Computed values

Formula & Space group & Case & Functional & Remark & Result \\
\hline
ZnMnSiO5 & P-1 & Fe-for-Mn substitution (Fe_Mn) (site 1 of 2), 1 in 4 & vdW-DF2 & not the ground state; doubtful: it includes the strain energy of another functional's geometry & substitution energy E_sub 2.04 eV \\
Mg2TiSiN4 & Pmn21 & neutral He interstitial defect (He_i), 32-atom cell & r²SCAN & - & maximum host-atom displacement 0.039 Å \\
Sn3Ge2Se10 & C2/m & sheet, 1 layer & HSE12 & - & conduction band minimum below the vacuum level 5.35 eV \\
auricupride (AuCu3) & - & Ca-for-Cu substitution (Ca_Cu), 1 in 24 & HSE06 & - & electronic density of states near the Fermi level (within about 0.4 eV) 0.247 states/eV per atom \\
Ti3Ge & I4/mmm & Ga substituting for Ge, 1 in 9 & r²SCAN & - & substitution energy E_sub 0.24 eV \\
Mn-Fe-Co compound Mn2Fe9Co & P-6m2 & Ru-for-Fe substitution (Ru_Fe) (site 1 of 5), 3.7% Ru & HSE06 & not the ground state; doubtful: the cells may be in different spin or electronic states, so their differences needn't come from the stated change & total magnetization of the cell 111.3 μB; max. atomic spin moment m_s 4.047 μB \\
Y2ScTe2 & P4/mbm & (100) surface, 12.0 Å film & BEEF-vdW & - & electronic density of states near the Fermi level (within about 0.2 eV) 1.121 states/eV per atom \\
BaAu4As2 (barium gold arsenide) & C2/m & (100) slab, 12.0 Å film & OFR2 & doubtful: it includes the strain energy of another functional's geometry & surface energy per unit area 0.64 J/m2 \\